Calculated properties

We ran r2SCAN on the (104) surface of Sc3TiPd4 (P4/mmm) and found that its E_vac − E_F is 3.66 eV.